Calculated properties

beta-Ga<sub>2</sub>O<sub>3</sub> (space group #12), complex formed by Ge replacing Ga and a Ga monovacancy (GeGa–VGa), charge -1, spin 1/2, on the Ga site with 4 O at a mean 1.84 Å and the Ga site with 4 O at a mean 1.84 Å, about Cs symmetry, nucleus: Ga with 4 O at 1.83 to 1.87 Å, 4.14 Å from the atom with the most spin, mean of 2 alike / DD-PBE0 on HSE06 geometries (remark: this charge is never the stable one; the isotropic part lacks core polarization) / ⁶⁹Ga isotropic hyperfine coupling -5.04 MHz / ⁶⁹Ga anisotropic hyperfine parameter b (A∥ = a + 2b) 0.70 MHz
wurtzite GaN, complex formed by Al replacing Ga and a N interstitial (Al<sub>Ga</sub>–N<sub>i</sub>), charge +1, spin 1, about Cs symmetry, nucleus: Ga with 4 N at 1.90 to 1.98 Å, 2.68 Å from the atom with the most spin / DD-PBE0 on HSE06 geometries (remark: the isotropic part lacks core polarization) / ⁶⁹Ga isotropic hyperfine coupling 46.9 MHz / ⁶⁹Ga anisotropic hyperfine parameter b (A∥ = a + 2b) 11.4 MHz
GaInO<sub>4</sub>Zn (space group #10), interstitial F atom (F<sub>i</sub>), Ga and Zn ordered in rows, charge +2, spin 3/2, about Cs symmetry, nucleus: Ga with 5 O at 1.89 to 2.10 Å, 1.9 Å from the atom with the most spin / PBEsol on HSE06 geometries (remark: the isotropic part lacks core polarization) / ⁶⁹Ga isotropic hyperfine coupling -24.2 MHz / ⁶⁹Ga anisotropic hyperfine parameter b (A∥ = a + 2b) -0.32 MHz